Relaxed structures from a DFT study of Si2H6 adsorbed on Si-terminated TaSi2(10-12) precovered with 11.8 Si per nm²

They can include metastable forms and reference structures, such as a clean host or a free molecule. Learned potentials proposed many of the starting structures, and made any amorphous part.

A slab (H6Si80Ta27), relaxed in rev-vdW-DF2 with the first 45 atoms held:
113
Lattice="14.3049 0 0 -4.6427 10.6756 0 0 0 27.5" pbc="T T F"
Si 10.787 1.638 6
Si 6.519 2.264 6.038
Si -0.298 5.197 6
Si 9.74 5.822 6.038
Si 2.923 8.755 6
Si -1.344 9.381 6.038
Si 13.721 0.529 6.488
Si 2.636 4.087 6.488
Si 5.857 7.646 6.488
Ta 8.317 0.564 6.88
Si 4.068 1.101 6.86
Ta 11.538 4.123 6.88
Si 7.289 4.66 6.86
Ta 0.454 7.681 6.88
Si 10.509 8.218 6.86
Ta 0.257 3.004 7.31
Ta 3.478 6.563 7.31
Ta 6.698 10.121 7.31
Ta 1.67 0.107 7.74
Ta 4.891 3.665 7.74
Ta 8.112 7.224 7.74
Si 9.069 3.049 7.759
Si -2.015 6.607 7.759
Si 1.205 10.166 7.759
Si 12.182 1.921 8.132
Si 1.098 5.48 8.132
Si 4.319 9.038 8.132
Si 6.761 2.045 8.581
Si 2.493 2.671 8.62
Si 9.981 5.604 8.581
Si 5.714 6.229 8.62
Si -1.103 9.162 8.581
Si 8.935 9.788 8.62
Si 9.695 0.936 9.069
Si -1.389 4.494 9.069
Si 1.831 8.053 9.069
Si 0.042 1.508 9.442
Si 3.263 5.067 9.442
Si 6.483 8.625 9.442
Ta 4.291 0.971 9.461
Ta 7.512 4.53 9.461
Ta 10.733 8.088 9.461
Ta 10.536 3.411 9.891
Ta -0.548 6.97 9.891
Ta 2.672 10.528 9.891
Si 5.05 3.465 10.304
Si 8.242 7.004 10.286
Ta 4.081 7.638 10.335
Si -2.828 10.559 10.283
Ta 11.937 0.521 10.354
Ta 0.861 4.088 10.357
Si 8.185 2.293 10.719
Si 11.391 5.867 10.668
Si 0.306 9.413 10.701
Si 2.751 2.481 11.149
Si 5.97 6.019 11.136
Si 9.188 9.607 11.137
Si 12.788 3.101 11.199
Si 4.903 10.146 11.18
Si 1.688 6.649 11.288
Si 8.891 4.884 11.643
Si 5.675 1.346 11.654
Si -2.156 8.421 11.653
Ta 3.551 4.952 12.017
Ta 0.327 1.405 12.052
Si -0.738 5.499 12.135
Ta 6.768 8.496 12.097
Si 2.451 9.026 12.104
Si 10.364 1.938 12.151
Ta 9.719 7.378 12.33
Ta 3.224 0.228 12.361
Ta 6.519 3.802 12.418
Ta 11.104 4.5 12.839
Ta 7.857 0.887 12.933
Si 4.262 7.376 12.946
Ta 0.049 8.047 12.948
Si 12.126 0.299 13.011
Si 1.209 3.9 12.99
Si 4.194 2.652 13.228
Si -3.677 9.732 13.24
Si 7.402 6.181 13.295
Si 0.863 10.453 13.643
Si 12.881 2.655 13.658
Si 8.944 3.263 13.697
Si -2.444 6.875 13.703
Si 5.282 10.186 13.652
Si 1.929 1.702 14.194
Si 5.139 5.206 14.227
Si 8.482 8.713 14.339
Si 2.345 7.949 14.421
Si 0.186 5.839 14.495
Si 2.549 5.549 14.628
Si 9.346 6.366 14.731
Si 6.017 7.672 14.719
Si 13.918 0.508 14.756
Si 6.875 2.944 14.827
Si -1.276 9.799 14.765
Si -1.754 4.425 15.14
Si 6.802 0.724 15.455
Si 3.767 9.69 15.453
Si 3.711 2.601 15.553
Si 10.139 4.3 15.591
Si -1.262 7.591 15.589
H 10.885 1.395 15.95
Si 4.604 0.493 16.346
Si 4.004 4.829 16.367
H 7.041 10.186 17.244
Si 11.248 0.94 17.333
H -0.169 2.382 17.445
H 10.012 1.012 18.174
Si 12.929 2.26 18.318
H 12.415 3.626 18.632
H 13.336 1.601 19.598

A slab (H6Si80Ta27), relaxed in rev-vdW-DF2 with the first 45 atoms held:
113
Lattice="14.3049 0 0 -4.6427 10.6756 0 0 0 27.5" pbc="T T F"
Si 10.787 1.638 6
Si 6.519 2.264 6.038
Si -0.298 5.197 6
Si 9.74 5.822 6.038
Si 2.923 8.755 6
Si -1.344 9.381 6.038
Si 13.721 0.529 6.488
Si 2.636 4.087 6.488
Si 5.857 7.646 6.488
Ta 8.317 0.564 6.88
Si 4.068 1.101 6.86
Ta 11.538 4.123 6.88
Si 7.289 4.66 6.86
Ta 0.454 7.681 6.88
Si 10.509 8.218 6.86
Ta 0.257 3.004 7.31
Ta 3.478 6.563 7.31
Ta 6.698 10.121 7.31
Ta 1.67 0.107 7.74
Ta 4.891 3.665 7.74
Ta 8.112 7.224 7.74
Si 9.069 3.049 7.759
Si -2.015 6.607 7.759
Si 1.205 10.166 7.759
Si 12.182 1.921 8.132
Si 1.098 5.48 8.132
Si 4.319 9.038 8.132
Si 6.761 2.045 8.581
Si 2.493 2.671 8.62
Si 9.981 5.604 8.581
Si 5.714 6.229 8.62
Si -1.103 9.162 8.581
Si 8.935 9.788 8.62
Si 9.695 0.936 9.069
Si -1.389 4.494 9.069
Si 1.831 8.053 9.069
Si 0.042 1.508 9.442
Si 3.263 5.067 9.442
Si 6.483 8.625 9.442
Ta 4.291 0.971 9.461
Ta 7.512 4.53 9.461
Ta 10.733 8.088 9.461
Ta 10.536 3.411 9.891
Ta -0.548 6.97 9.891
Ta 2.672 10.528 9.891
Si 5.05 3.465 10.304
Si 8.242 7.004 10.286
Ta 4.081 7.638 10.335
Si -2.828 10.559 10.283
Ta 11.937 0.521 10.354
Ta 0.861 4.088 10.357
Si 8.185 2.293 10.719
Si 11.391 5.867 10.668
Si 0.306 9.413 10.701
Si 2.751 2.481 11.149
Si 5.97 6.019 11.136
Si 9.188 9.607 11.137
Si 12.788 3.101 11.199
Si 4.903 10.146 11.18
Si 1.688 6.649 11.288
Si 8.891 4.884 11.643
Si 5.675 1.346 11.654
Si -2.156 8.421 11.653
Ta 3.551 4.952 12.017
Ta 0.327 1.405 12.052
Si -0.738 5.499 12.135
Ta 6.768 8.496 12.097
Si 2.451 9.026 12.104
Si 10.364 1.938 12.151
Ta 9.719 7.378 12.33
Ta 3.224 0.228 12.361
Ta 6.519 3.802 12.418
Ta 11.104 4.5 12.839
Ta 7.857 0.886 12.933
Si 4.262 7.376 12.946
Ta 0.049 8.047 12.948
Si 12.125 0.299 13.011
Si 1.209 3.9 12.99
Si 4.194 2.652 13.228
Si -3.677 9.732 13.24
Si 7.402 6.181 13.295
Si 0.864 10.453 13.643
Si 12.881 2.656 13.658
Si 8.944 3.263 13.697
Si -2.443 6.874 13.703
Si 5.282 10.186 13.652
Si 1.929 1.702 14.194
Si 5.139 5.206 14.227
Si 8.481 8.713 14.339
Si 2.344 7.948 14.42
Si 0.186 5.839 14.495
Si 2.549 5.548 14.629
Si 9.346 6.367 14.731
Si 6.017 7.672 14.72
Si 13.918 0.508 14.756
Si 6.875 2.943 14.827
Si -1.276 9.799 14.765
Si -1.755 4.426 15.14
Si 6.803 0.724 15.455
Si 3.767 9.689 15.452
Si 3.712 2.601 15.553
Si 10.138 4.301 15.591
Si -1.262 7.592 15.589
H 10.883 1.402 15.937
Si 4.605 0.492 16.346
Si 4.005 4.829 16.368
H 7.033 10.198 17.241
Si 11.241 0.953 17.323
H -0.174 2.391 17.44
H 10.002 1.029 18.159
Si 12.921 2.273 18.309
H 12.408 3.641 18.619
H 13.323 1.616 19.592

A slab (H6Si80Ta27), relaxed in rev-vdW-DF2 with the first 45 atoms held:
113
Lattice="14.3049 0 0 -4.6427 10.6756 0 0 0 27.5" pbc="T T F"
Si 10.787 1.638 6
Si 6.519 2.264 6.038
Si -0.298 5.197 6
Si 9.74 5.822 6.038
Si 2.923 8.755 6
Si -1.344 9.381 6.038
Si 13.721 0.529 6.488
Si 2.636 4.087 6.488
Si 5.857 7.646 6.488
Ta 8.317 0.564 6.88
Si 4.068 1.101 6.86
Ta 11.538 4.123 6.88
Si 7.289 4.66 6.86
Ta 0.454 7.681 6.88
Si 10.509 8.218 6.86
Ta 0.257 3.004 7.31
Ta 3.478 6.563 7.31
Ta 6.698 10.121 7.31
Ta 1.67 0.107 7.74
Ta 4.891 3.665 7.74
Ta 8.112 7.224 7.74
Si 9.069 3.049 7.759
Si -2.015 6.607 7.759
Si 1.205 10.166 7.759
Si 12.182 1.921 8.132
Si 1.098 5.48 8.132
Si 4.319 9.038 8.132
Si 6.761 2.045 8.581
Si 2.493 2.671 8.62
Si 9.981 5.604 8.581
Si 5.714 6.229 8.62
Si -1.103 9.162 8.581
Si 8.935 9.788 8.62
Si 9.695 0.936 9.069
Si -1.389 4.494 9.069
Si 1.831 8.053 9.069
Si 0.042 1.508 9.442
Si 3.263 5.067 9.442
Si 6.483 8.625 9.442
Ta 4.291 0.971 9.461
Ta 7.512 4.53 9.461
Ta 10.733 8.088 9.461
Ta 10.536 3.411 9.891
Ta -0.548 6.97 9.891
Ta 2.672 10.528 9.891
Si 5.049 3.465 10.303
Si 8.243 7.004 10.286
Ta 4.081 7.637 10.335
Si -2.828 10.559 10.283
Ta 11.937 0.522 10.354
Ta 0.861 4.088 10.358
Si 8.185 2.293 10.719
Si 11.391 5.867 10.669
Si 0.306 9.413 10.699
Si 2.751 2.481 11.149
Si 5.97 6.02 11.136
Si 9.188 9.607 11.138
Si 12.787 3.101 11.2
Si 4.903 10.145 11.178
Si 1.688 6.649 11.287
Si 8.892 4.883 11.643
Si 5.675 1.347 11.651
Si -2.158 8.421 11.655
Ta 3.552 4.952 12.017
Ta 0.328 1.405 12.053
Si -0.739 5.499 12.135
Ta 6.769 8.496 12.097
Si 2.451 9.025 12.102
Si 10.364 1.938 12.154
Ta 9.718 7.378 12.332
Ta 3.224 0.228 12.36
Ta 6.519 3.803 12.415
Ta 11.105 4.5 12.843
Ta 7.856 0.886 12.932
Si 4.262 7.376 12.946
Ta 0.049 8.048 12.945
Si 12.127 0.299 13.011
Si 1.21 3.9 12.99
Si 4.197 2.651 13.228
Si -3.679 9.734 13.243
Si 7.401 6.181 13.296
Si 5.281 10.185 13.646
Si 0.864 10.452 13.637
Si 12.884 2.659 13.659
Si 8.941 3.263 13.699
Si -2.443 6.875 13.705
Si 1.932 1.703 14.195
Si 5.141 5.208 14.225
Si 8.48 8.714 14.341
Si 2.339 7.945 14.419
Si 0.186 5.842 14.492
Si 2.55 5.546 14.627
Si 9.346 6.364 14.733
Si 6.015 7.675 14.72
Si 13.914 0.514 14.765
Si 6.867 2.95 14.826
Si -1.271 9.803 14.767
Si -1.75 4.422 15.152
Si 6.795 0.727 15.447
Si 3.759 9.689 15.442
Si 3.718 2.598 15.554
Si 10.14 4.298 15.593
Si -1.259 7.594 15.587
H 10.731 1.252 15.847
Si 4.606 0.492 16.358
Si 4.009 4.829 16.365
Si 11.017 0.905 17.278
H 6.898 10.179 17.317
H 12.084 1.834 17.764
H 8.08 2.008 17.893
Si 9.073 1.13 18.59
H 3.79 10.481 18.843
H 9.414 1.759 19.902

A slab (H6Si80Ta27), relaxed in rev-vdW-DF2 with the first 45 atoms held:
113
Lattice="14.3049 0 0 -4.6427 10.6756 0 0 0 27.5" pbc="T T F"
Si 10.787 1.638 6
Si 6.519 2.264 6.038
Si -0.298 5.197 6
Si 9.74 5.822 6.038
Si 2.923 8.755 6
Si -1.344 9.381 6.038
Si 13.721 0.529 6.488
Si 2.636 4.087 6.488
Si 5.857 7.646 6.488
Ta 8.317 0.564 6.88
Si 4.068 1.101 6.86
Ta 11.538 4.123 6.88
Si 7.289 4.66 6.86
Ta 0.454 7.681 6.88
Si 10.509 8.218 6.86
Ta 0.257 3.004 7.31
Ta 3.478 6.563 7.31
Ta 6.698 10.121 7.31
Ta 1.67 0.107 7.74
Ta 4.891 3.665 7.74
Ta 8.112 7.224 7.74
Si 9.069 3.049 7.759
Si -2.015 6.607 7.759
Si 1.205 10.166 7.759
Si 12.182 1.921 8.132
Si 1.098 5.48 8.132
Si 4.319 9.038 8.132
Si 6.761 2.045 8.581
Si 2.493 2.671 8.62
Si 9.981 5.604 8.581
Si 5.714 6.229 8.62
Si -1.103 9.162 8.581
Si 8.935 9.788 8.62
Si 9.695 0.936 9.069
Si -1.389 4.494 9.069
Si 1.831 8.053 9.069
Si 0.042 1.508 9.442
Si 3.263 5.067 9.442
Si 6.483 8.625 9.442
Ta 4.291 0.971 9.461
Ta 7.512 4.53 9.461
Ta 10.733 8.088 9.461
Ta 10.536 3.411 9.891
Ta -0.548 6.97 9.891
Ta 2.672 10.528 9.891
Si 5.05 3.465 10.303
Si 8.243 7.003 10.286
Ta 4.081 7.638 10.334
Si -2.828 10.559 10.284
Ta 11.937 0.521 10.355
Ta 0.861 4.088 10.357
Si 8.185 2.293 10.72
Si 11.392 5.867 10.668
Si 0.306 9.413 10.7
Si 2.751 2.481 11.149
Si 5.97 6.019 11.135
Si 9.188 9.607 11.138
Si 12.787 3.101 11.199
Si 4.902 10.146 11.181
Si 1.688 6.649 11.287
Si 8.892 4.883 11.642
Si 5.676 1.346 11.654
Si -2.158 8.422 11.654
Ta 3.551 4.952 12.016
Ta 0.327 1.405 12.055
Si -0.739 5.499 12.135
Ta 6.769 8.495 12.093
Si 2.451 9.026 12.102
Si 10.364 1.938 12.151
Ta 9.719 7.378 12.331
Ta 3.225 0.228 12.361
Ta 6.52 3.802 12.418
Ta 11.105 4.501 12.84
Ta 7.857 0.885 12.933
Si 4.259 7.376 12.943
Ta 0.048 8.049 12.946
Si 12.124 0.297 13.016
Si 1.209 3.901 12.99
Si 4.194 2.652 13.227
Si -3.679 9.734 13.245
Si 7.403 6.18 13.293
Si 0.864 10.452 13.643
Si 12.882 2.659 13.658
Si 8.945 3.262 13.697
Si -2.443 6.874 13.704
Si 5.28 10.18 13.652
Si 1.931 1.703 14.195
Si 5.139 5.206 14.226
Si 8.479 8.713 14.336
Si 2.339 7.944 14.418
Si 0.187 5.845 14.493
Si 2.549 5.545 14.626
Si 9.346 6.363 14.732
Si 6.014 7.672 14.711
Si 13.913 0.512 14.769
Si 6.877 2.944 14.828
Si -1.276 9.8 14.765
Si -1.75 4.424 15.149
Si 6.803 0.723 15.455
Si 3.76 9.681 15.452
Si 3.715 2.602 15.552
Si 10.144 4.296 15.588
Si -1.261 7.593 15.589
H 10.858 1.099 15.968
Si 4.605 0.493 16.346
Si 4.006 4.831 16.367
Si 10.964 1.063 17.464
H 8.403 9.322 17.682
H 11.934 2.122 17.881
H 6.107 8.554 17.898
H 9.618 1.391 18.028
Si 7.059 9.65 18.25
H 7.179 9.726 19.738
